DFT results

1. an isolated pair of neutral N and K atoms, lowest electronic state found, relative to the separate atoms: scalar-relativistic Hartree-Fock (remark: not checked against measurements) potential energy of interaction with the atoms 0.1 Å apart 9902.4 eV, potential energy of interaction with the atoms 0.125 Å apart 6965.0 eV, potential energy of interaction with the atoms 0.15 Å apart 5153.4 eV, potential energy of interaction with the atoms 0.2 Å apart 3072.3 eV, potential energy of interaction with the atoms 0.25 Å apart 1947.5 eV, potential energy of interaction with the atoms 0.3 Å apart 1293.8 eV